Within hybrid DFT (HSE06), an Al vacancy near the interface of SiO2 on the polar faces of Al0.25Ga0.75N (3.9 Å into the Al0.25Ga0.75N from interface 2, the N face, (000-1), of Al0.25Ga0.75N against SiO2, at a site bonded to 4 N) (remark: one site in one model; the defect moves or rebonds away from this site; not converged with the cell's size; this method missed its lab check) is found to have a transition level above valence band of Al0.25Ga0.75N (+4/+3) of 0.02 eV, a transition level below conduction band of Al0.25Ga0.75N (+4/+3) of 3.70 eV, a transition level above valence band of amorphous SiO2 (+4/+3) of 0.95 eV, a transition level below conduction band of amorphous SiO2 (+4/+3) of 6.52 eV, a transition level above valence band of Al0.25Ga0.75N (+3/0) of 1.05 eV and a transition level below conduction band of Al0.25Ga0.75N (+3/0) of 2.67 eV.